[PBE0-D3(BJ)/SMD//B3LYP-D4 with no outer waters] the aqueous conversion of [Co(H2P2O7)(H2O)4] (octahedral, quartet, ligand bound by 2 phosphoryl O, protonated at phosphoryl O ×2) to [Co(H2P2O7)(H2O)5] (octahedral, quartet, ligand bound by 1 phosphoryl O, protonated at phosphoryl O ×2), balanced by liquid water; ligand, in any protonation state: pyrophosphate (remark: not checked against measurements): ΔG⦵ at 25 °C = 8.2 kJ mol⁻¹
[optB88-vdW//rev-vdW-DF2] reaction CH3CHC(O)CHCHCHCH* + O* → CH2CHC(O)CHCHCHCH* + OH* on the Ni(111) surface (remark: not checked against measurements; close to its periodic image, so may depend on the cell's size): reaction energy at infinite separation of the adsorbed species = 0.01 eV
[r²SCAN] alpha-Al2O3 (space group R-3c), Zn on Al's site next to interstitial H, charge 0: atoms-in-molecules (AIM) charge of one oxygen atom 1.5 Å from the defect's center = -1.54 e, atoms-in-molecules (AIM) charge of one oxygen atom 1.6 Å from the defect's center = -1.58 e, atoms-in-molecules (AIM) charge of one oxygen atom 2.1 Å from the defect's center = -1.58 e, atoms-in-molecules (AIM) charge of one oxygen atom 2.2 Å from the defect's center = -1.64 e, atoms-in-molecules (AIM) charge of one aluminum atom 2.5 Å from the defect's center = 2.52 e, atoms-in-molecules (AIM) charge of one oxygen atom 2.5 Å from the defect's center = -1.63 e
[PBE0-D3(BJ)] gaseous AsH2(CF3): electric dipole moment = 1.89 D, ε_HOMO = -8.45 eV, computed ε_LUMO − ε_HOMO = 7.85 eV, zero point energy = 78.4 kJ mol⁻¹, S°_298 = 326 J/(mol K), strongest IR band position (harmonic) = 1156 cm-1
[r2SCAN ΔSCF] amorphous Ga-Zn oxide (Ga:Zn = 1:5), Zn atom (neighbours O at 1.91, 1.91 and 1.95 Å; nearest metal Zn at 2.82 Å; 2.28 Å from the defect) at an O vacancy (charge +2; the missing O was bonded to 1 Ga and 2 Zn; nearest metals Zn at 2.3 Å, Zn at 2.6 Å, Zn at 2.7 Å, Zn at 2.7 Å and Ga at 3.1 Å) (remark: not checked against measurements; a learned potential made the glass; includes a lasting rearrangement of the glass; without the cell's charged background, about 0.2 eV higher per unit of positive charge): core-electron binding energy shift ΔCEBE of Zn 2p from the Zn mean in the defect-free film = 0.53 eV
[r²SCAN] W substituting for Rh at the Σ5 (310)[001] symmetric tilt grain boundary in CsCl-type RhAl, substituting for Rh 2.1 Å from the boundary plane, one solute atom per 0.84 nm² (remark: not checked against measurements): segregation energy relative to a substitutional site in bulk RhAl (negative = favorable segregation) = 0.20 eV
[LAK on r2SCAN geometries] amorphous In-Ga-Zn-O (In:Ga:Zn = 3:1:2), Ga atom (neighbours O at 1.78, 1.86 and 1.88 Å; nearest metal Zn at 2.68 Å; 1.92 Å from the defect) with the most spin in its sphere at an O vacancy (charge +1; the missing O was bonded to 1 In, 1 Ga and 2 Zn; nearest metals Ga at 1.9 Å, Zn at 2.0 Å, Zn at 2.4 Å, In at 2.6 Å and In at 3.4 Å) (remark: a learned potential made the glass; this form is never the stable one in HSE06): s-orbital spin population in the atom's PAW sphere = 0.049 electrons, p spin population ρp inside the atom's PAW sphere = 0.075 electrons, net spin of d character in the atom's projector augmented-wave sphere = 0.020 electrons
[LDA] polar orthorhombic (Pca21) ZrO2 with 12.5% Si on the cation sites, the dopants filling adjacent cation planes in turn, normal to the a axis, stress-free, Zr28Si4O64 cell (remark: not checked against measurements): a-axis lattice constant = 5.144 Å, lattice parameter b = 4.975 Å, c = 5.012 Å